Computed values

With r2SCAN, we obtain for near-interface V_O, monoclinic HfO₂(001) on amorphous SiO₂ (layer: amorphous SiO₂, distance from interface 2: 1.9 Å, bonded atoms: 2 Si) (remark: one site in one model; shallow levels aren't counted; a nearby site is lower; a lower state of another sort isn't counted) a favoured charge state with the Fermi level at the valence band edge of monoclinic HfO₂ of 2 e and a lowest-energy charge state with EF at the CBM of monoclinic HfO₂ of 0.00 e.